First-principles data

* clean Si(100)-p(2×2) (buckled dimers) + 5.1 HBr/nm², recoil ejection of SiHBr from the surface, entire SiHBr fragment knocked perpendicularly away from the surface, initially held by 2 Si–Si bonds with its Si atom 2.12 Å lower than the highest atom, lateral cell area 1.18 nm², 0 K: RPBE on r²SCAN geometries (remark: the same calculation in r2SCAN missed its lab check on differences between elements' cohesive energies) single-point removal energy of neutral SiHBr with no geometry optimization 3.37 eV
* chlorinated m-HfO2(-111) with 2.3 singly coordinated and 6.9 bridging Cl per nm², recoil ejection of HfCl from the surface, collective outward surface-normal kick of HfCl, 5 Hf-O and 1 Hf-Cl substrate bonds, Hf 2.30 Å below the highest atom, 1.31 nm² cell, 0 K: r²SCAN+rVV10 on r²SCAN geometries (remark: not checked against measurements) single-point removal energy of neutral HfCl with no geometry optimization 19.95 eV
* clean W(110) surface after addition of 14.2 H/nm², recoil ejection of H from the surface, T = 0 K, cell area A = 0.85 nm², outward recoil ⊥ surface, outermost H bound to 3 substrate W atoms: RPBE on r²SCAN geometries (remark: the same calculation in r2SCAN missed its lab check on differences between elements' cohesive energies) energy to remove a neutral H atom to infinity without relaxation 2.88 eV
* reconstructed OH-terminated amorphous SiO2 after addition of HCl at 0.7 per nm², recoil ejection of HCl from the surface, kick to the intact HCl along the outward normal, no covalent anchoring, Cl sitting 0.22 Å lower than the highest atom, cell area 1.45 nm², 0 K: r²SCAN (remark: not checked against measurements; a learned potential made the glass) single-point removal energy of neutral HCl with no geometry optimization 0.49 eV
* Si0.5Ge0.5(100)-(2×1) with one H per dimer atom plus 6.5 additional O per nm², recoil ejection of O from the surface, momentum imparted along the outward normal to O lying 1.21 Å below the uppermost atom and held to the surface by 2 O-Si bonds, 1.22 nm² surface cell at 0 K: RPBE on r²SCAN geometries (remark: not checked against measurements) energy to remove a neutral O atom to infinity without relaxation 8.36 eV
* reconstructed OH-terminated amorphous Al2O3 after addition of HF at 0.9 per nm², recoil ejection of F from the surface, primary knock-on atom F, 0.72 Å deeper than the outermost atom, 1 F–Al bond to the slab, directed along the normal toward vacuum, 1.11 nm² cell, 0 K: HSE06 on r²SCAN geometries (remark: not checked against measurements; a learned potential made the glass) energy to remove a neutral F atom to infinity without relaxation 6.99 eV
* initially bare Ge(100), with buckled dimers (p(2×2)), then modified (added F: 15.6 per nm²), recoil ejection of GeF3 from the surface, kick along the outward normal to the group GeF3 as a whole, which has 1 Ge-Ge bond to the surface and whose Ge lies 1.12 Å below the highest atom, 1.28 nm² cell at 0 K: HSE06 on r²SCAN geometries (remark: the same calculation in r2SCAN missed its lab check on differences between elements' cohesive energies) single-point removal energy of neutral GeF3 with no geometry optimization 2.58 eV
* clean Al(110) surface after addition of 2.2 F/nm², recoil ejection of AlF from the surface, entire AlF fragment knocked perpendicularly away from the surface, initially held by 7 Al–Al bonds with its Al atom 1.67 Å lower than the highest atom, lateral cell area 0.90 nm², 0 K: r²SCAN (remark: this method missed its lab check on differences between elements' cohesive energies) single-point removal energy of neutral AlF with no geometry optimization 2.26 eV
* initially clean GaAs(110) with 1.5 Cl atoms added per nm², recoil ejection of Cl from the surface, Cl recoil perpendicular to and away from the surface, outermost site, 1 Cl–Ga surface bond, cell area 1.35 nm², 0 K: HSE06 on r²SCAN geometries (remark: not checked against measurements) energy to remove a neutral Cl atom to infinity without relaxation 4.07 eV
* bare cubic TaN(100), recoil ejection of Ta from the surface, momentum imparted along the outward normal to Ta lying 0.35 Å below the uppermost atom and held to the surface by 5 Ta-N bonds, 0.77 nm² surface cell at 0 K: PBEsol on r²SCAN geometries (remark: not checked against measurements) energy to remove a neutral Ta atom to infinity without relaxation 10.73 eV
* monolayer of MoS2, then modified (S replaced by 2 O: 2.9 per nm²), recoil ejection of O from the surface, O recoil perpendicular to and away from the surface, outermost site, 1 O–Mo surface bond, cell area 1.40 nm², 0 K: PBEsol on r²SCAN geometries (remark: not checked against measurements) energy to remove a neutral O atom to infinity without relaxation 7.33 eV
* AlN(0001) with every top Al capped, three quarters by NH2 and one quarter by NH3, recoil ejection of Al(NH3) from the surface, Al(NH3) with 3 Al-N bonds to the surface given a translational kick straight out along the normal, its Al starting 2.54 Å under the highest atom, in a 1.00 nm² cell at 0 K: RPBE on r²SCAN geometries (remark: not checked against measurements) single-point removal energy of neutral Al(NH3) with no geometry optimization 12.12 eV